{"compound": "TiPb₆O₈", "space_group": "P2₁/c", "system": "gap: HSE06, wavelength: 248, period: 100, width: 30, height: 150", "method": "r2SCAN with the gap of HSE06, with independent particles", "film refractive index at 248 nm": 2.75, "248 nm k value of the film": 1.71}
{"compound": "KBaPb2Hf2TiTaS12", "space_group": "Pm", "system": "gap: own, wavelength: 248, period: 100, width: 30, height: 150", "method": "r2SCAN, with independent particles", "film refractive index at 248 nm": 2.52, "248 nm k value of the film": 1.74}
{"compound": "Ca₂BaPN", "space_group": "P6₃/mmc", "system": "gap: G0W0, wavelength: 248, period: 100, width: 30, height: 150", "method": "r2SCAN with the gap of G0W0@r2SCAN, with independent particles", "film refractive index at 248 nm": 2.64, "248 nm k value of the film": 2.06}
{"compound": "Sn6SiO8", "space_group": "F-43m", "system": "gap: G0W0, wavelength: 248, period: 100, width: 30, height: 150", "method": "r2SCAN with the gap of G0W0@r2SCAN, with independent particles", "film refractive index at 248 nm": 2.88, "248 nm k value of the film": 0.96}
{"compound": "AlGa₃Cd₄Ag₄Te₆Se₆", "space_group": "P1", "system": "gap: HSE06, wavelength: 248, period: 100, width: 27, height: 150", "method": "r2SCAN with the gap of HSE06, with independent particles", "film refractive index at 248 nm": 2.79, "248 nm k value of the film": 1.60}
{"compound": "RhVO4", "space_group": "P43", "system": "gap: G0W0, wavelength: 248, period: 100, width: 30, height: 150", "method": "r2SCAN with the gap of G0W0@r2SCAN, with independent particles", "film refractive index at 248 nm": 2.33, "248 nm k value of the film": 1.60}
{"compound": "indium(II) oxide", "space_group": "I4/mmm", "system": "gap: HSE06, wavelength: 248, period: 100, width: 30, height: 150", "method": "r2SCAN with the gap of HSE06, with independent particles", "film refractive index at 248 nm": 2.45, "248 nm k value of the film": 1.34}
{"compound": "Ca4LaBiTe4", "space_group": "I4/m", "system": "gap: G0W0, wavelength: 248, period: 100, width: 30, height: 150", "method": "r2SCAN with the gap of G0W0@r2SCAN, with independent particles", "film refractive index at 248 nm": 2.64, "248 nm k value of the film": 1.43}
{"compound": "GaLaBa₂TeSe₄", "space_group": "Ima2", "system": "gap: HSE06, wavelength: 248, period: 100, width: 30, height: 150", "method": "r2SCAN with the gap of HSE06, with independent particles", "film refractive index at 248 nm": 2.95, "248 nm k value of the film": 1.58}
{"compound": "Co17Al15", "space_group": "Fm-3m", "system": "gap: HSE06, wavelength: 248, period: 100, width: 30, height: 180", "method": "r2SCAN, with independent particles", "film refractive index at 248 nm": 2.85, "248 nm k value of the film": 1.56}
{"compound": "Y₃LiSe₄", "space_group": "I4/mmm", "system": "gap: HSE06, wavelength: 248, period: 100, width: 30, height: 150", "method": "r2SCAN, with independent particles", "film refractive index at 248 nm": 2.84, "248 nm k value of the film": 1.40}
{"compound": "In₃NaRb₂Te₆", "space_group": "Ibam", "system": "gap: G0W0, wavelength: 248, period: 100, width: 30, height: 150", "method": "r2SCAN+rVV10 with the gap of G0W0@r2SCAN, with independent particles", "film refractive index at 248 nm": 2.71, "248 nm k value of the film": 1.30}
{"compound": "3R-copper(I) chromite", "system": "gap: G0W0, wavelength: 248, period: 100, width: 30, height: 150", "method": "r2SCAN+U with the gap of VASP's G0W0@r2SCAN, with independent particles", "film refractive index at 248 nm": 2.59, "248 nm k value of the film": 1.45}
{"compound": "NaCd2AlTe4", "space_group": "I-42m", "system": "gap: HSE06, wavelength: 248, period: 100, width: 30, height: 150", "method": "r2SCAN with the gap of HSE06, with independent particles", "film refractive index at 248 nm": 2.72, "248 nm k value of the film": 1.72}
{"compound": "Ti₅In₂O₁₂", "space_group": "C2/m", "system": "gap: HSE06, wavelength: 248, period: 100, width: 30, height: 150", "method": "r2SCAN with the gap of HSE06, with independent particles", "film refractive index at 248 nm": 2.84, "248 nm k value of the film": 1.22}
{"compound": "SrAg2SiSe4", "space_group": "I222", "system": "gap: G0W0, wavelength: 248, period: 100, width: 30, height: 150", "method": "r2SCAN with the gap of G0W0@r2SCAN, with independent particles", "film refractive index at 248 nm": 3.06, "248 nm k value of the film": 1.45}
{"compound": "Lu₃Pb₂Li₃Te₈", "space_group": "R-3m", "system": "gap: G0W0, wavelength: 248, period: 100, width: 30, height: 150", "method": "r2SCAN+rVV10 with the gap of G0W0@r2SCAN, with independent particles", "film refractive index at 248 nm": 2.59, "248 nm k value of the film": 1.90}
{"compound": "3R-RhAgO₂", "system": "gap: HSE06, wavelength: 248, period: 100, width: 30, height: 150", "method": "r2SCAN with the gap of HSE06, with independent particles", "film refractive index at 248 nm": 2.83, "248 nm k value of the film": 1.44}
{"compound": "RuCo₃B₅", "space_group": "Cmcm", "system": "gap: HSE06, wavelength: 248, period: 100, width: 30, height: 150", "method": "r2SCAN, with independent particles", "film refractive index at 248 nm": 2.55, "248 nm k value of the film": 1.85}
{"compound": "BaTa3Nb5O14", "space_group": "Pmc21", "system": "gap: own, wavelength: 248, period: 100, width: 30, height: 150", "method": "r2SCAN, with independent particles", "film refractive index at 248 nm": 2.98, "248 nm k value of the film": 1.24}
{"compound": "MoMgSrBaO₆", "space_group": "F-43m", "system": "gap: HSE06, wavelength: 248, period: 100, width: 30, height: 150", "method": "PBEsol with the gap of HSE06, with independent particles", "film refractive index at 248 nm": 2.56, "248 nm k value of the film": 1.51}
{"compound": "Zr₄AsN₄Br₂", "space_group": "R-3m", "system": "gap: HSE06, wavelength: 248, period: 100, width: 30, height: 150", "method": "r2SCAN+rVV10, with independent particles", "film refractive index at 248 nm": 2.66, "248 nm k value of the film": 1.74}
{"compound": "Bi₃La₁₉Sr₅S₂₉", "space_group": "P1", "system": "gap: HSE06, wavelength: 248, period: 100, width: 30, height: 150", "method": "r2SCAN with the gap of HSE06, with independent particles", "film refractive index at 248 nm": 2.76, "248 nm k value of the film": 1.68}